First-principles data

Formula & Symmetry & Functional & Remark & Result \\
\hline
NaWO3 & Pm-3m & r2SCAN+rVV10 & - & W$_{ad}$ on Mg(0001) (r²SCAN+rVV10) 1.29 J/m2; wetting ratio W$_{ad}$/2γ with Mg(0001) (r²SCAN+rVV10) 0.908 \\
ruthenium aluminide (110) coating on strontium fluoride (110) (fluorite structure) & - & r2SCAN+rVV10 with HSE06 band edges & - & electron barrier height 3.40 eV \\
tetrapalladium sulfide (110) [P$\bar{4}$2$_1$c] on a pentatitanium trisilicide (10$\bar{1}$1) [P6$_3$/mcm] substrate, lattice match 3 & - & r2SCAN+rVV10 & - & interfacial work of separation 4.60 J/m2; d$_{min}$ (film–substrate) 2.33 Å; work function difference (Pd$_4$S minus Ti$_5$Si$_3$) 1.33 eV \\
RbO(001) [Immm] grown on calcium zirconate (010) [Pnma], lattice match 2 & - & r2SCAN+rVV10 with HSE06 band edges & - & barrier height for holes going from RbO to CaZrO$_3$ 4.77 eV; barrier height for electrons going from CaZrO$_3$ to RbO 2.63 eV \\
Fm-3m Au(110) on R-3m KPrTe2(10-14) & - & r2SCAN+rVV10 with HSE06 band edges & this method failed a lab check: a barrier's change between two metals on one substrate; 4f levels left out & electron barrier height 0.534 eV; hole barrier height 1.07 eV \\
zinc telluride (100) [F$\bar{4}$3m] grown on Sr$_3$Ti$_2$O$_7$(001) [I4/mmm] & - & r2SCAN+rVV10 with HSE06 band edges & - & barrier height for holes going from ZnTe to Sr$_3$Ti$_2$O$_7$ 2.20 eV; barrier height for electrons going from Sr$_3$Ti$_2$O$_7$ to ZnTe 0.778 eV \\
zirconium aluminum nitride Zr$_3$AlN & Cmcm, orthorhombic & r2SCAN & - & bulk modulus K 146 GPa \\
R-3c Fe2O3(0001) on Fm-3m K2S(111) & - & r2SCAN+rVV10 with HSE06 band edges & - & barrier height for holes going from Fe$_2$O$_3$ to K$_2$S 0.505 eV; barrier height for electrons going from K$_2$S to Fe$_2$O$_3$ 0.592 eV \\